crystal  system  functional  remark  result
regular bond between Al and Sn near the interface of amorphous Al2O3 on (001) SnO  0.7 Å into the SnO from interface 1, total charge +1, reaction: Al-H-Sn → Al-Sn + H on a nearby anion  HSE06+D3(BJ) + transition-state theory with a kT/h prefactor  one path at one site in one model; not checked against measurements  base-10 logarithm of the zero-point-corrected forward rate in s⁻¹ at 125 °C 7.1; base-10 logarithm of the zero-point-corrected forward rate in s⁻¹ at 400 °C 9.7; common logarithm of the zero-point-corrected back-reaction rate in s⁻¹ at 125 °C -6.1; common logarithm of the zero-point-corrected back-reaction rate in s⁻¹ at 400 °C 1.9
regular bond between Si and O near the interface of HfO2/SiO2/Si(110)  1.0 Å into the amorphous SiO2 from interface 1, the upper (110) face of Si against SiO2, total charge 0, reaction: among the atoms of Si-O + H2, a step that breaks H-H and forms O-H and Si-H  HSE06 + transition-state theory with a kT/h prefactor  one path at one site in one model; a more direct path may be much lower; may include a change elsewhere in the stack; the reactants have a lower arrangement; not checked against measurements  base-10 logarithm of the zero-point-corrected forward rate in s⁻¹ at 125 °C -5.0; base-10 logarithm of the zero-point-corrected forward rate in s⁻¹ at 400 °C 2.6
vacant oxygen site near the boundary between the Al2O3 overlayer and indium-terminated InP(001)  2.5 Å into the amorphous Al2O3 from interface 1, the upper cation-terminated (001) face of InP against Al2O3, total charge +1, reaction: H in the O vacancy → the vacancy + H on a nearby anion  HSE06 + transition-state theory with a kT/h prefactor  one path at one site in one model; not checked against measurements  base-10 logarithm of the zero-point-corrected forward rate in s⁻¹ at 125 °C -6.6; base-10 logarithm of the zero-point-corrected forward rate in s⁻¹ at 400 °C 1.6; common logarithm of the zero-point-corrected back-reaction rate in s⁻¹ at 125 °C 10.0; common logarithm of the zero-point-corrected back-reaction rate in s⁻¹ at 400 °C 11.4
an O vacancy near the interface of nitrided SiO2 on the polar faces of 4H-SiC  2.3 Å into the amorphous SiO2 from interface 1, the Si face, (0001), of 4H-SiC against nitrided SiO2, total charge 0, reaction: among the atoms of Si-Si + HF, a step that breaks Si-Si and F-H and forms Si-H, Si-H and Si-F  RPBE + transition-state theory with a kT/h prefactor  one path at one site in one model; a more direct path may be much lower; not checked against measurements  base-10 logarithm of the zero-point-corrected forward rate in s⁻¹ at 125 °C -7.5; base-10 logarithm of the zero-point-corrected forward rate in s⁻¹ at 400 °C 1.0; common logarithm of the zero-point-corrected back-reaction rate in s⁻¹ at 125 °C -1.7; common logarithm of the zero-point-corrected back-reaction rate in s⁻¹ at 400 °C 4.5
a regular O atom near the interface of Si4O5N2 on Si(001)  0.2 Å into the Si from interface 1, total charge +1, reaction: H in a bond of the channel → H on the interface's O  HISS + transition-state theory with a kT/h prefactor  one path at one site in one model; an end point may not be fully relaxed; more than one step, with one saddle converged; the reactants have a lower arrangement; not checked against measurements  base-10 logarithm of the zero-point-corrected forward rate in s⁻¹ at 125 °C 1.3; base-10 logarithm of the zero-point-corrected forward rate in s⁻¹ at 400 °C 6.3
regular O atom near the interface of Al2O3 on cation-terminated In0.5Ga0.5As(001)  1.2 Å into the amorphous Al2O3 from interface 1, the upper cation-terminated (001) face of In0.5Ga0.5As against Al2O3, total charge +1, reaction: H in a bond of the channel → H on the interface's O  HISS + transition-state theory with a kT/h prefactor  one path at one site in one model; the bonds that change differ from those named; not checked against measurements  base-10 logarithm of the zero-point-corrected forward rate in s⁻¹ at 125 °C -4.6; base-10 logarithm of the zero-point-corrected forward rate in s⁻¹ at 400 °C 2.8; common logarithm of the zero-point-corrected back-reaction rate in s⁻¹ at 125 °C -8.4; common logarithm of the zero-point-corrected back-reaction rate in s⁻¹ at 400 °C 0.5
SiO2 on Si(001) (model 3)  Si dangling bond (backed by three Si, a centre of the Pb family) near the interface, 0.9 Å into the Si from interface 1, total charge 0, reaction: Si-H + NH3 → Si-NH2 + H2  r2SCAN+rVV10 + transition-state theory with a kT/h prefactor  one path at one site in one model; not checked against measurements  base-10 logarithm of the zero-point-corrected forward rate in s⁻¹ at 125 °C -2.8; base-10 logarithm of the zero-point-corrected forward rate in s⁻¹ at 400 °C 3.8; common logarithm of the zero-point-corrected back-reaction rate in s⁻¹ at 125 °C -2.5; common logarithm of the zero-point-corrected back-reaction rate in s⁻¹ at 400 °C 4.0
near-interface V_O, SiO2 on Si-strained Si0.5Ge0.5(001)  0.9 Å into the Si0.5Ge0.5 from interface 1, total charge 0, reaction: Si-Si + HCl → Si-Cl + H-Si  HSE06 + transition-state theory with a kT/h prefactor  one path at one site in one model; not checked against measurements  base-10 logarithm of the zero-point-corrected forward rate in s⁻¹ at 125 °C 6.1; base-10 logarithm of the zero-point-corrected forward rate in s⁻¹ at 400 °C 9.1; common logarithm of the zero-point-corrected back-reaction rate in s⁻¹ at 125 °C -10.4; common logarithm of the zero-point-corrected back-reaction rate in s⁻¹ at 400 °C -0.6
dangling bond of Si3≡Si• type near the Si(001)/HfO2 interface  0.6 Å into the Si from interface 1, the upper (001) face of Si against HfO2, total charge 0, reaction: Si-H + H2O → Si-OH + H2  RPBE + transition-state theory with a kT/h prefactor  one path at one site in one model; not checked against measurements  base-10 logarithm of the zero-point-corrected forward rate in s⁻¹ at 125 °C -5.4; base-10 logarithm of the zero-point-corrected forward rate in s⁻¹ at 400 °C 2.3; common logarithm of the zero-point-corrected back-reaction rate in s⁻¹ at 125 °C -6.1; common logarithm of the zero-point-corrected back-reaction rate in s⁻¹ at 400 °C 1.9
normal Al-O bond close to the 4H-SiC(0001)/Al2O3 interface  1.3 Å into the amorphous Al2O3 from interface 1, the Si face, (0001), of 4H-SiC against Al2O3, total charge 0, reaction: among the atoms of Al-O + HF, a step that breaks O-H and forms O-H  HISS + transition-state theory with a kT/h prefactor  one path at one site in one model; a more direct path may be much lower; not checked against measurements  base-10 logarithm of the zero-point-corrected forward rate in s⁻¹ at 125 °C -0.3; base-10 logarithm of the zero-point-corrected forward rate in s⁻¹ at 400 °C 5.3; common logarithm of the zero-point-corrected back-reaction rate in s⁻¹ at 125 °C 4.7; common logarithm of the zero-point-corrected back-reaction rate in s⁻¹ at 400 °C 8.3
regular Si-O bond near the a-Y2O3/a-SiO2 interface  0.7 Å into the amorphous SiO2 from interface 1, total charge 0, reaction: Si-O + H2 → Si-H + H-O  HISS + transition-state theory with a kT/h prefactor  one path at one site in one model; may include a change elsewhere in the stack; not checked against measurements  base-10 logarithm of the zero-point-corrected forward rate in s⁻¹ at 125 °C -5.9; base-10 logarithm of the zero-point-corrected forward rate in s⁻¹ at 400 °C 2.0; common logarithm of the zero-point-corrected back-reaction rate in s⁻¹ at 125 °C -5.9; common logarithm of the zero-point-corrected back-reaction rate in s⁻¹ at 400 °C 2.0
regular Al-O bond near the interface of Al2O3-covered InAs(001) (In-terminated)  2.4 Å into the amorphous Al2O3 from interface 1, the upper cation-terminated (001) face of InAs against Al2O3, total charge 0, reaction: among the atoms of Al-O + H2, a step that breaks O-Al, O-Al, Al-O, Al-O, Al-O, Al-O and H-H and forms In-H, Al-O, Al-O, O-Al and O-H  RPBE + transition-state theory with a kT/h prefactor  one path at one site in one model; a more direct path may be much lower; HSE06 and r2SCAN have different tops; not checked against measurements  base-10 logarithm of the zero-point-corrected forward rate in s⁻¹ at 125 °C -0.2; base-10 logarithm of the zero-point-corrected forward rate in s⁻¹ at 400 °C 5.4; common logarithm of the zero-point-corrected back-reaction rate in s⁻¹ at 125 °C 2.2; common logarithm of the zero-point-corrected back-reaction rate in s⁻¹ at 400 °C 6.8